| compound | case | functional | remark | result |
|---|---|---|---|---|
| elementary step CF3* + * → CF2* + F* on Ir(211) | - | RPBE//rev-vdW-DF2 | not checked against measurements | ΔE_rxn (species adsorbed separately) -0.70 eV |
| Si(100)-(2×1), with one H on each dimer atom | reaction Si-H* + SiMe3(NMe2) → Si-SiMe3* + HNMe2 (ligand exchange on a hydrogen-ended surface), 1.18 nm² cell | RPBE//r2SCAN+rVV10 | not checked against measurements | barrier height referenced to the adsorbed state 1.53 eV; transition-state energy relative to the separated reactants 1.84 eV; reverse activation energy from the adsorbed products 1.37 eV; ΔE‡_overall, largest rise from any state to a subsequent one, desorption step included 1.84 eV |
| single aluminum atom adsorbed on the Al-terminated (111) facet of Al2Lu in the C15 structure | ideal cut, lowest-energy termination | RPBE + transition-state theory with r2SCAN vibrations | the same calculation in r2SCAN missed its lab check on pure metals' adatoms | log10[D_defect (cm²/s)] at T = 300 °C -7.3; log10 of the surface-layer thickness–diffusivity product for mass transport (δD, cm^3 s^-1), 100 °C, at exact stoichiometry -29.9; log10 of the surface-layer thickness–diffusivity product for mass transport (δD, cm^3 s^-1), 300 °C, at exact stoichiometry -22.8; log10 of the surface-layer thickness–diffusivity product for mass transport (δD, cm^3 s^-1), 400 °C, at exact stoichiometry -20.8 |
| the reaction Ti(N(CH3)2)2Cl* + Al(CH3)3Cl* → Ti(N(CH3)2)2(CH3)Cl* + Al(CH3)2Cl* on Al-terminated γ-TiAl(110) | - | rev-vdW-DF2 | this method puts whole depositions too far uphill | ΔE_rxn (species adsorbed separately) -0.51 eV |
| methylated amorphous SiO2 (a model of SiOCH), with 2.8 Si-CH3 and 1.4 OH per nm², carrying the product of O-H* + Ru(tmm)(CO)3 → O-Ru(CO)3(tmm·H)* | reaction Ru(CO)3(tmm·H)* + H2 → Ru(CO)2(tmm·H)(H2)* + CO, 1.45 nm² cell | r2SCAN+rVV10 | one patch of a glass that a learned potential made; the precursor's own reaction is doubtful; the slab may have a lower form | product-state length of the newly formed Ru–H bond 1.80 Å |
| gaseous ZrS | name: zirconium monosulfide | PBE0-D3(BJ)//ωB97X-D3(BJ) | not checked against measurements; a ground state's spin is unsure; not a one-electron transition, so may not be a spectrum's first strong band | ionisation energy (vertical) 6.83 eV |
| reaction AlBr3(CO)(g) + e⁻ → AlBr3⁻(g) + CO(g) | - | r2SCAN-D4//ωB97X-D3(BJ) | not checked against measurements | thermochemical reaction threshold ΔE(0 K) -1.10 eV |
| HI on fluorinated α-Al2O3(0001), bridging F density 15.3 × 10¹⁴ cm⁻² | coverage 0.73 per nm², intact | ωB97M-V//r2SCAN+rVV10 | not checked against measurements | electronic adsorption energy ΔE_ads, exothermic negative -0.17 eV |
| initially bare Pd(111), after adsorbing 11.4 H per nm² | 0.79 nm² cell | r2SCAN+rVV10 | r2SCAN+rVV10's magnetism here may be an artefact | back bonds broken per computational cell 0.0 |
| (100)-(2×1) Si0.5Ge0.5 with one H on each dimer atom | etch step (*Ge)2(*SiH)GeF + HF(g) + H2O(g) → (*Ge)(*SiH)GeF2 + *GeH + H2O(g) (HF breaking the Ge-Ge back bond, with H2O as the proton's relay), 1.22 nm² cell | RPBE//r2SCAN+rVV10 | not checked against measurements; one random arrangement of the alloy | co-adsorption energy of both molecules before reaction (negative if bound) -0.42 eV; reaction energy from the separated reactants to the separated products 0.35 eV; energy of the adsorbed product state with respect to the separated reactants 0.35 eV; E_des(product) 0.00 eV |
| an isolated pair of neutral He and O atoms | lowest electronic state found, relative to the separate atoms | scalar-relativistic Hartree-Fock | not checked against measurements | E_int at R = 2 Å 0.177 eV; E_int at R = 2.2 Å 0.077 eV; E_int at R = 2.4 Å 0.033 eV |
| hydroxylated (010)-oriented β-Ga2O3 surface with 5.8 × 10¹⁴ terminal and 5.8 × 10¹⁴ bridging OH per cm² | band of the bend of OH bonded to Ga (mixed with the bend of OH bonded to two Ga; the 4th highest in wavenumber of 4 such; 2 modes per cell), 1.4 nm² cell | r2SCAN+rVV10 | not checked against measurements; noisy force constants | IR intensity per cell with the field normal to the surface 9.0 km/mol |